DFT results

We ran r2SCAN+rVV10 on a Cl atom (bonded to 3 Mo of the surface) of reacted SiHCl3 (split into Cl2HSi (on O) and Cl (on Mo)) on Mo(110), with half a layer of O in threefold hollows (2×1) (coverage 0.89 per nm²) (remark: other products may be lower) and found that its d_min(Cl_ads–Mo_surf) is 2.49 Å, its longest Cl–Mo bond length to the surface is 2.65 Å and its height above the topmost non-hydrogen atom of the adsorbate-free surface is 0.8 Å.